DFT results

DFT-r2SCAN run on cubic ScMgFe4 (space group F-43m) finished: shear modulus = 59.8 GPa, Young's modulus = 151 GPa, Poisson ratio = 0.26, density = 5.52 g/cm³, hydrostatic bulk modulus = 105 GPa, universal anisotropy index = 0.44
DFT-r2SCAN run on monoclinic MgCuZn11 (space group C2/m) finished: shear modulus = 17.4 GPa, Young's modulus = 49.0 GPa, Poisson ratio = 0.41, density = 7.02 g/cm³, hydrostatic bulk modulus = 86.8 GPa, universal anisotropy index = 1.0
DFT-r2SCAN run on tetragonal PdAu5Bi4 (space group I4) finished: shear modulus = 14.0 GPa, Young's modulus = 39.7 GPa, Poisson ratio = 0.42, density = 14 g/cm³, hydrostatic bulk modulus = 84.0 GPa, universal anisotropy index = 4.8
DFT-r2SCAN run on tetragonal Zr4GaGe7 (space group I-4m2) finished: shear modulus = 82.5 GPa, Young's modulus = 201 GPa, Poisson ratio = 0.22, density = 7.20 g/cm³, hydrostatic bulk modulus = 116 GPa, universal anisotropy index = 0.21